transition-state theory on rev-vdW-DF2//r²SCAN+rVV10 predicts that the reaction [C4H9S]* + MoCl5 → Cl* + [C4H9S]MoCl4 at a full inhibitor layer of butanethiol (bound by BuSH → C4H9S* + ½ H2; 5.6 per nm²), less one molecule per cell, on pristine (100) surface of TiN (1.78 nm² cell, gas at 10 Pa) (remark: not checked against measurements; from a constrained structure, not a true saddle; the reference layer relaxed to a lower form; the top may be a constrained point on the way into the layer; with estimated vibrations) has a log10 of the reaction probability per collision (400 °C) of -5.9.
harmonic transition-state theory on optB88-vdW//rev-vdW-DF2 gives the reaction CH2CH* + O* → C2H2* + OH* on the W(110) surface (remark: the same calculation in rev-vdW-DF2 missed its lab check on barriers; a lower path, on which other bonds change too, may exist) a log10 of the forward rate constant in s⁻¹ (200 °C, per site at unit coverages) of -0.9, a log10 of the forward rate constant in s⁻¹ (300 °C, per site at unit coverages) of 1.5, a log10 of the forward rate constant in s⁻¹ (400 °C, per site at unit coverages) of 3.3 and a log10 of the backward rate constant in s⁻¹ (300 °C, per site at unit coverages) of 1.9.
a collision-limit estimate on ωB97M-V//PBE0-D3(BJ) gives the gas-phase reaction Ga(NH2)2(NMe2) → Ga(NH2)(NMe2) + NH2 (remark: not checked against measurements) a log10 of an upper bound on the high-pressure rate constant in s⁻¹ (200 °C) of -22.7, a log10 of an upper bound on the high-pressure rate constant in s⁻¹ (300 °C) of -15.5 and a log10 of an upper bound on the high-pressure rate constant in s⁻¹ (400 °C) of -10.5.
r²SCAN-D4//ωB97X-D3(BJ) gives dissociative ionization of gaseous PBr by electron impact to give P + Br⁺ + 2 e⁻ (remark: not checked against measurements) a thermochemical threshold energy at 0 K of 14.76 eV.
r²SCAN with half a core hole predicts that an O atom (neighbours Zn at 1.91 Å (which has 4 O), Ga at 1.92 Å (5 O), In at 2.13 Å (6 O)) in amorphous InGaZnO4 (cooled at 3 K/ps) (defect-free, quenched sample 2, 1 eV broadening, energy scale calibrated to ZnO's measured peak) (remark: not checked against measurements; a learned potential made the glass) has a peak cross-section of the O K-edge absorption (1st of 3 peaks) of 1.12 Mb, a peak cross-section of the O K-edge absorption (2nd of 3 peaks) of 0.95 Mb and a peak cross-section of the O K-edge absorption (3rd of 3 peaks) of 0.78 Mb.
optB88-vdW//rev-vdW-DF2 gives CHNH adsorbed on the Ru(0001) surface (remark: the same calculation in rev-vdW-DF2 missed its lab check) a formation energy (against CH4(g), NH3(g) and H2(g)) of 0.65 eV.
HSE06 + Boltzmann transport with a constant mean free path gives hexagonal NiPdAs (No. 189) (r2SCAN structure) (remark: not checked against measurements) a transverse orbital magnetoresistance Δρ/ρ (averaged over three axes, with field times mean free path at 100 T nm) of 1.4 %, a transverse orbital magnetoresistance Δρ/ρ (averaged over three axes, with field times mean free path at 1000 T nm) of 38 %, a longitudinal orbital magnetoresistance Δρ/ρ (averaged over three axes, with field times mean free path at 100 T nm) of 0.66 % and a longitudinal orbital magnetoresistance Δρ/ρ (averaged over three axes, with field times mean free path at 1000 T nm) of 16 %.
RPBE on rescaled r²SCAN geometries predicts that a suspended (111)-oriented film, 0.71 nm in thickness, of cubic Al3Sc (No. 221) (3 atomic layers, with 3.5 F atoms/nm² adsorbed in an ordered layer on the top face, 300 K, current along [10-1]) (remark: not checked against measurements) has a ballistic conductance per width (Fermi level shifted by -0.2 eV) of 3.58 G₀/nm, a ballistic conductance per width (Fermi level shifted by -0.1 eV) of 2.42 G₀/nm, a ballistic conductance per width (Fermi level shifted by +0.1 eV) of 3.54 G₀/nm and a ballistic conductance per width (Fermi level shifted by +0.2 eV) of 3.44 G₀/nm.
DFT (PBEsol) gives ZrO2:Zn (Pca2₁, 3.12% cation-site substitution, 1.56% of O sites vacant for charge balance) ((111) film at +2% biaxial strain, one quasi-random Zr31ZnO63 cell) (remark: not checked against measurements) a lattice constant a of 5.304 Å, a lattice constant b of 5.090 Å and a lattice constant c of 5.109 Å.
r²SCAN-D4//ωB97X-D3(BJ) predicts that dissociative electron ionisation of an isolated AsH3 molecule into AsH2⁺, atomic hydrogen and 2 outgoing electrons has a thermochemical threshold energy at 0 K of 12.72 eV.
PBE0-D3(BJ)//ωB97X-D3(BJ) predicts that the process CoCl(CO)2(g) + e⁻ → Co(CO)2(g) + Cl⁺(g) + 2e⁻ (remark: not checked against measurements; the double hybrid and the other functionals disagree) has a thermochemical threshold energy at 0 K of 16.89 eV.
transition-state theory on r²SCAN-D4//PBE0-D3(BJ) predicts that the gas-phase reaction TiCp(OMe)3 + SiH4 → TiCpH(OMe)2 + SiH3(OMe) (remark: not checked against measurements; the saddle lies below the separated products) has a log10 of the rate per molecule in s⁻¹ under 100 Pa of the co-reactant (200 °C) of -4.2, a log10 of the rate per molecule in s⁻¹ under 100 Pa of the co-reactant (300 °C) of -3.2 and a log10 of the rate per molecule in s⁻¹ under 100 Pa of the co-reactant (400 °C) of -2.5.
a collision-limit estimate on r²SCAN-D4//PBE0-D3(BJ) with Lindemann falloff gives the gas-phase reaction Al(C2H5)I2 → Al(C2H5)I + I (remark: not checked against measurements) a log10 of an upper bound on the rate constant in s⁻¹ (300 °C, in 100 Pa of N2) of -12.8.
PBE0-D3(BJ)//ωB97X-D3(BJ) predicts that the gas-phase dissociative ionization e⁻ + GeH2(SMe2) → GeH2 + Me2S⁺ + 2 e⁻ (remark: not checked against measurements) has a thermochemical threshold energy at 0 K of 9.54 eV.
RPBE//r²SCAN+rVV10 predicts that the removal of one surface atom as PtCl(g) on Cl-covered Pt(110) at a coverage of 9.2 Cl atoms/nm², starting from the clean surface (0.87 nm² cell) (remark: not checked against measurements; an upper bound) has a removal energy (at the easiest site found, with any ligands taken from the surface) of 3.22 eV.
DFT (LDA) gives antipolar Pbca Hf0.5Zr0.5O2 with a cation-site Y fraction of 6.25% and O-site vacancy fractions of 1.56% compensating plus 3.12% uncompensated (stress-free, one quasi-random Hf15Zr15Y2O61 cell) (remark: not checked against measurements) an energy relative to the polar Pca21 phase of -12.5 meV per formula unit.